Crystal  Space group  System  Method  Remark  Result
surface-hydroxylated (0001) α-Al<sub>2</sub>O<sub>3</sub> (areal density of bridging OH = 15.3 nm⁻²)  -  surface O atom (bonded to H and 2 Al, and to B of the adsorbate; level with the adsorbate-free surface's top heavy atom) beside the adsorbed product of the step O-H* + O-BCl2* → (O)2BCl* + HCl (earlier: BCl3 binds at O-H and loses Cl as HCl), surface coverage 0.73 nm⁻²  r2SCAN+rVV10  the product may have lower forms  O–H bond length 0.97 Å; smallest bond length d(O–Al) 1.93 Å; distance from O to its farthest bonded Al neighbor 2.13 Å; r(O_surf–B_ads) 1.67 Å
orthorhombic ZrSi<sub>2</sub>  Cmcm  cleavage fracture on (010) planes, C49 structure, axes c < a < b, cut between atomic planes 1.53 Å apart, with Si outermost on both sides  DFT-r2SCAN  -  rigid-body separation energy E<sub>sep</sub> at a crack opening of 1.4 Å 3.089 J/m2; rigid-body separation energy E<sub>sep</sub> at a crack opening of 1.9 Å 3.558 J/m2; rigid-body separation energy E<sub>sep</sub> at a crack opening of 2.6 Å 3.788 J/m2; rigid-body separation energy E<sub>sep</sub> at a crack opening of 3.6 Å 3.877 J/m2; unrelaxed cleavage energy at full separation 3.911 J/m2
CoSi  P213  B20 structure, in shear on (001) along [100], other stresses relaxed  DFT-PBEsol  not checked against measurements  γ<sub>eng</sub> at τ<sub>peak</sub> 18.5 %
vapor-phase ligand metathesis of MoF<sub>5</sub> with SiH<sub>2</sub>I<sub>2</sub> giving MoF<sub>4</sub>I and SiH<sub>2</sub>FI  -  -  ωB97M-V//ωB97X-D3(BJ)  -  Eckart κ(T) for the highest transition state at T = 100 °C 1; Eckart κ(T) for the highest transition state at T = 200 °C 1; Eckart κ(T) for the highest transition state at T = 300 °C 1; Eckart κ(T) for the highest transition state at T = 400 °C 1
zircon-type HfSiO<sub>4</sub>  -  Ni dopant on a Hf site, total spin moment of 3 μB in the -1 charge state and 2 μB in the -2 charge state  DD-r2SCAN  such values missed their lab check  vertical transition energy for radiative electron capture, initial charge state -1 5.59 eV; E<sub>abs</sub> for electron photoemission to the conduction band from q = -2 (vertical) 7.41 eV; vertical emission energy for radiative capture of a hole by the defect in charge state -2 1.17 eV; vertical optical ionization energy, hole to the valence band, initial charge state -1 3.00 eV
amorphous indium zinc oxide with an atomic In:Zn ratio of 1:1  -  11 O atoms (those within 4 Å of the defect) at interstitial H (charge -1; as H on metal; nearest metals Zn at 1.7 Å, Zn at 1.8 Å, Zn at 2.8 Å, Zn at 3.1 Å and In at 3.5 Å)  DFT-r2SCAN  not checked against measurements; a learned potential made the glass; usually not the lowest form at this charge; without the cell's charged background, about 0.2 eV higher per unit of positive charge  site-averaged initial-state O 1s CLBE shift relative to the same sites without the defect -0.14 eV
3C-SiC  F-43m  Si on C's site, net spin 1 μB at charge +1 and 0 μB at charge 0  HISS + one-dimensional multiphonon theory with HSE06 coupling  from an extrapolated curve; such values missed their lab check badly, and real capture can be far faster  σ<sub>p</sub> (direct multiphonon, 300 K, q = 0) 2.1e-14 cm²
aqueous Si-O bond scission in Si(NH<sub>2</sub>)(OH)<sub>2</sub>-OSiH<sub>3</sub>, a silicon oxynitride cluster, by 2 HF  -  1 M pre-complexed etchant, +3 explicit H2O, associative route  PBE0-D3(BJ)/SMD//B3LYP-D4  this method missed its lab check  Gibbs energy of the third reaction intermediate (adduct) minus the summed Gibbs energies of the individual reactants at 25 °C -14.5 kJ/mol; G(TS4) − G(separated reactants) for Si-O cleavage at 25 °C -4.1 kJ/mol; relative Gibbs energy of the post-reaction complex (25 °C, separated reactants as zero) -50.2 kJ/mol
reaction BC* → B* + C* on Al/Co-terminated CoAl(110)  -  -  rev-vdW-DF2  not checked against measurements  Δ<sub>r</sub>E for separately adsorbed species -0.75 eV
Si on Zn's site with added H near the interface of amorphous Al2O3 on ZnO(11-20)  -  2.4 Å deep in ZnO, measured from interface 1  DFT-r2SCAN  one site in one model; shallow levels aren't counted  charge state with the lowest formation energy at every Fermi level in the ZnO gap 3 e
gaseous CHF2OCH3  -  name: difluoromethyl methyl ether  binary-encounter-Bethe (BEB) theory on G0W0 levels//ωB97X-D3(BJ)  not checked against measurements  electron energy E<sub>max</sub> at peak ionization cross section 100 eV
hexagonal CdS  P6<sub>3</sub>mc  wurtzite, (10-10)[-12-10] shear, all other stress components relaxed  DFT-r2SCAN  -  lowest Christoffel eigenvalue ρv² over all propagation directions at 24.5% shear strain 2.2 GPa
3C-GaP  -  interstitial As atom, defects of charge -1, ignoring scattering from mobile carriers  PBEsol (partly with r2SCAN force constants) + T-matrix and Boltzmann transport  the same calculation in r2SCAN missed its lab check on dopants that give free carriers; the defect's scattering is probably a little low; from a small supercell, whose images affect the defect strongly  phonon thermal conductivity at 300 K and a defect density of 1 × 10¹⁷ cm⁻³ 94.9 W m⁻¹ K⁻¹; phonon thermal conductivity at 300 K and a defect density of 1 × 10¹⁸ cm⁻³ 81.9 W m⁻¹ K⁻¹; lattice heat conductivity for 1 × 10¹⁹ defects per cubic centimeter at 300 K 48.7 W m⁻¹ K⁻¹; phononic thermal conductivity at 300 K with 1 × 10²⁰ defects per cubic centimeter 20.9 W m⁻¹ K⁻¹
O-deficient site (V_O) with added H close to the a-Al<sub>2</sub>O<sub>3</sub>/a-SiO<sub>2</sub> interface  -  5.2 angstroms inside the Al<sub>2</sub>O<sub>3</sub> (amorphous) from interface 1  DFT-r2SCAN  one site in one model; shallow levels aren't counted; the passivant doesn't stay bonded at the defect; includes a wider rearrangement of the stack; its depth differs with its charge  stable charge state at the VBM of amorphous Al<sub>2</sub>O<sub>3</sub> 3 e; thermodynamically stable charge state for E<sub>F</sub> at the a-Al<sub>2</sub>O<sub>3</sub> CBM 1 e
amorphous gallium zinc oxide with an atomic Ga:Zn ratio of 1:2  -  O atom (of a hydroxyl; neighbours Ga at 1.96 Å (which has 6 O), Zn at 2.07 Å (4 O); H at 0.970 Å; 0.97 Å from the defect) at interstitial H (charge -1; as a hydroxyl; nearest metals Ga at 2.4 Å, Ga at 2.6 Å, Zn at 2.6 Å, Zn at 2.8 Å and Zn at 3.0 Å)  r2SCAN ΔSCF  a learned potential made the glass; metals trap two of the electrons, and in HSE06 such forms are almost never as stable as charge +1; without the cell's charged background, about 0.2 eV higher per unit of positive charge  O 1s core-level binding energy shift relative to the O average in the defect-free film 1.15 eV
amorphous In-Ga-Zn oxide (In:Ga:Zn = 1:4:1)  -  O atom (bonded to 3 Ga; 2.97 Å from the defect) at an O vacancy (charge +2; the missing O was bonded to 3 Ga; nearest metals Ga at 2.3 Å, Ga at 2.3 Å, Ga at 2.9 Å, Zn at 3.0 Å and Ga at 3.0 Å)  DFT-r2SCAN  not checked against measurements; a learned potential made the glass; includes a lasting rearrangement of the glass; without the cell's charged background, about 0.2 eV higher per unit of positive charge; with the core hole its sign may differ  initial-state contribution to the O 1s binding energy shift from the average over O atoms in the defect-free film 0.14 eV; initial-state O 1s core-level shift (CLS) from the same atom's binding energy in the pristine structure 0.01 eV
hydroxylated α-cristobalite SiO<sub>2</sub>(101) (single silanols, 4.9 OH/nm²)  -  N atom (in Cl3H2NW; bonded to 2 H and W) of the adsorbed product of the step O-WCl4* + NH3 → O-WCl3(NH2)* + HCl (earlier: WCl5 binds at O-H and loses Cl as HCl), surface coverage 0.61 nm⁻²  PBEsol ΔSCF on r2SCAN+rVV10 geometries  its lab check passed, but had no case like this; the product may have lower forms  N 1s BE (vs. E<sub>vac</sub> of the adsorbate-free surface, one-point calibration to experiment) 404.35 eV
aqueous oxidation of the Ge-Ge bond of Ge(OGeH3)(GeH3)2-GeH3 (a cluster model of germanium under its native oxide) by HO2⁻  -  3 additional explicit water molecules, 1 M etchant, stepwise oxidation  r2SCAN-D4/SMD//B3LYP-D4  this method missed its lab check; the change with temperature is unreliable; ωB97M-V's barriers for Ge and SiGe are far above those from measured etch rates  log10 of the reaction rate per bond in 1/s from the Eyring equation at 80 °C with 1 M etchant 6.4
cubic ordered Mg<sub>0.25</sub>Zn<sub>0.75</sub>Se  P-43m  interstitial P atom, alloy with ordered site occupancies  DFT-r2SCAN  the spin is unsure; a lower state may be missing; the guest may have taken a host atom's site  number of singly occupied orbitals in the +3 charge state 0.0
the gas-phase ion-pair formation e⁻ + PMe2(OiPr) → PMe2⁻ + OiPr⁺ (rearranged) + e⁻  -  -  CCSD(T)//ωB97X-D3(BJ)  not checked against measurements  minimum energy thermochemically required for the reaction at 0 K 8.78 eV
amorphous Ga-Zn oxide (Ga:Zn = 5:1)  -  O atom (of a hydroxyl; neighbours Ga at 1.92 Å (which has 4 O), Ga at 1.95 Å (5 O); H at 0.993 Å; 0.99 Å from the defect) at interstitial H (charge +1; as a hydroxyl; nearest metals Ga at 2.3 Å, Ga at 2.4 Å, Ga at 2.7 Å, Ga at 2.9 Å and Ga at 3.0 Å), 1 eV broadening, energy scale calibrated to ZnO's measured peak  LAK with a full core hole on r2SCAN geometries  such values missed their lab check; a learned potential made the glass  X-ray absorption onset E<sub>onset</sub> at the O K edge (0.25 Mb criterion) 534.23 eV; normalized first moment of the O K-edge XAS spectrum over 528–548 eV 539.60 eV; X-ray absorption peak energy E<sub>p</sub> (O K edge, 1st of 2 peaks) 536.0 eV; position of the 2nd of 2 oxygen K-edge absorption peaks 538.4 eV
cubic Cu<sub>2</sub>O  Pn-3m  Na dopant on a Cu site next to a Na dopant on a Cu site, charge state 0  DFT-r2SCAN  such values missed their lab check  O 1s ΔBE (initial state, defective minus perfect crystal, 2-atom average at 1.9 Å from the defect center) -0.69 eV; O 1s E<sub>B</sub>(defective) − E<sub>B</sub>(pristine) in the initial-state picture for an atom 2.7 Å from the defect centre -0.97 eV; O 1s E<sub>B</sub>(defective) − E<sub>B</sub>(pristine) in the initial-state picture for an atom 2.8 Å from the defect centre -0.98 eV; O 1s ΔBE (initial state, defective minus perfect crystal, 2-atom average at 4.1 Å from the defect center) -0.03 eV
β-Ga2O3  C2/m  Li on Ga's site next to Li on Ga's site, charge -1, spin 1/2, on the Ga site with 4 O at a mean 1.84 Å and the Ga site with 4 O at a mean 1.84 Å, about C2 symmetry, nucleus: Ga with 6 O at 1.92 to 2.11 Å, 4.46 Å from the atom with the most spin, mean of 2 alike  PBEsol on HSE06 geometries  the isotropic part lacks core polarization  ⁶⁹Ga isotropic hyperfine coupling -1.92 MHz; Ga-69 dipolar hyperfine constant A<sub>dip</sub> (A∥ = A<sub>iso</sub> + 2A_dip) 0.15 MHz
vacant O site near the boundary between non-crystalline ZrO<sub>2</sub> and non-crystalline Al<sub>2</sub>O<sub>3</sub>  -  1.9 Å into the amorphous Al2O3 from interface 1, total charge +2, reaction: H in the O vacancy + H on a nearby anion → the vacancy + H2  DFT-r2SCAN  one path at one site in one model; an end point may not be fully relaxed; the reactants have a lower arrangement; the products have a lower arrangement; only H's modes are counted, with one too many at the saddle; not checked against measurements  ZPE(TS) − ZPE(initial state), H isotope -0.072 eV; zero-point energy contribution to the forward reaction barrier for deuterium -0.051 eV; ΔE<sub>ZPE</sub>,rev (H) -0.008 eV; zero-point contribution to the barrier of the back reaction with deuterium -0.006 eV; zero-point energy contribution to ΔE of reaction, with hydrogen -0.064 eV; zero-point vibrational energy (ZPVE) correction to the energy of reaction, deuterium case -0.045 eV
diffusion of the Al vacancy along the coincidence interface of NiAl(110) with N-terminated wurtzite AlN(000-1)  -  matched at 8:11 surface cells, rotated by 12.4°, AlN strained by 3.7% and -2.7%  RPBE  the same calculation in r2SCAN missed its lab check; an idealized interface  barrier height for diffusive migration along [001] 2.46 eV; barrier height for diffusive migration along [1-10] 2.52 eV; lowest-direction migration energy relative to bulk 0.81 eV; migration barrier in the easiest direction minus the bulk's, plus the segregation energy -0.69 eV
HfO2  Pca21  Ta on Hf's site, charge -2, spin 1/2, about C1 symmetry, nucleus: O with 4 Hf at 2.13 to 2.25 Å, 3.67 Å from the atom with the most spin  PBEsol on HSE06 geometries  this charge is never the stable one; the electron may be partly the host's own  ¹⁷O isotropic hyperfine coupling constant -4.99 MHz; ¹⁷O dipolar hyperfine coupling T (A∥ = a<sub>iso</sub> + 2T) -1.56 MHz; oxygen-17 quadrupole coupling constant (QCC) -1.50 MHz; N↑ − N↓ in the atom's Voronoi cell 0.024 electrons
N_2O≡Si• dangling bond with added F, near the Si<sub>2</sub>N<sub>2</sub>O/Si(001) interface  -  3.5 angstroms inside the Si<sub>2</sub>N<sub>2</sub>O (amorphous) from interface 1  HISS  one site in one model; the site was built around H, so may be tight; a lower structure may be missing; not checked against measurements  E<sub>bind</sub> of F (isolated-atom reference, positive = stable against loss of the atom), same charge 0 with and without the atom 6.75 eV; binding energy referenced to a single F atom in vacuum (p-type limit with E<sub>F</sub> at the Si VBM, positive for exothermic binding) 6.75 eV; dissociation energy to release a free F atom with the Fermi level at midgap of Si (positive if bound) 6.75 eV; F detachment energy to a free atom (electron chemical potential at the Si conduction band bottom, positive if bound) 6.75 eV
orthorhombic Si<sub>2</sub>N<sub>2</sub>O  Cmc2<sub>1</sub>  Bi dopant on a Si site, overall spin moment 1 μB when the defect charge is -2, 0 μB when it is -3, metastable arrangement when it is -2  DFT-HSE06  it has rearranged away from the named sites; one charge is never the lowest (negative U); the same atoms are lower as another defect; one vibration describes it poorly; such values missed their lab check  Huang–Rhys factor on the q = -2 potential energy surface, starting from the q = -3 structure 63; effective phonon energy at charge -2, -2/-3 configuration coordinate 13 meV; Huang–Rhys factor on the q = -3 potential energy surface, starting from the q = -2 structure 88; effective phonon energy at charge -3, -2/-3 configuration coordinate 20 meV; full width at half maximum of the emission band at 0 K for hole capture at charge -3 0.44 eV
aqueous equilibrium [Ag(C2H4NO2)(H2O)2] + C2H4NO2⁻ ⇌ [Ag(C2H4NO2)2]⁻ + 2 H2O  -  ligand, in any protonation state: glycinate  PBE0-D3(BJ)/SMD//B3LYP-D4 with 12 explicit outer waters  the same calculation in ωB97M-V/SMD missed its lab check; the method's mean absolute error on like measurements is 3.3 log units  log K for binding at 25 °C 6.4
SiI<sub>3</sub>OC(CH<sub>3</sub>)(CHC(CH<sub>3</sub>)(O))* → acac* + SiI<sub>3</sub>* on Co/Si-terminated CoSi<sub>2</sub>(110)  -  acac: acetylacetonate  optB88-vdW//rev-vdW-DF2  not checked against measurements; a lower, chelated state may have been missed  Δ<sub>r</sub>E for separately adsorbed species -1.07 eV
cleavage of CH<sub>3</sub>NH* into CH<sub>2</sub>NH* and H* on Al/Cu-terminated η2-CuAl(001) (setting with b shortest and a longest)  -  -  harmonic transition-state theory on RPBE//rev-vdW-DF2  the saddle is mainly another motion than the bond's breaking  lg(k<sub>fwd</sub>/s⁻¹) at 200 °C 0.8; lg(k<sub>fwd</sub>/s⁻¹) at 300 °C 3.0; lg(k<sub>fwd</sub>/s⁻¹) at 400 °C 4.5; common logarithm of the rate constant of the back reaction in s⁻¹ per site, at 300 °C and unit coverages 6.3
amorphous In-Ga-Zn oxide (In:Ga:Zn = 2:1:3)  -  O atom (bonded to 4 In; 2.80 Å from the defect) at interstitial H (charge +1; as a hydroxyl; nearest metals Zn at 2.4 Å, In at 2.7 Å, In at 2.7 Å, Zn at 2.9 Å and Zn at 3.0 Å)  DFT-r2SCAN  such values missed their lab check; a learned potential made the glass; the sign means little, as η is near 1  NQCC C_Q for ¹⁷O -3.41 MHz; quadrupole asymmetry parameter η 0.98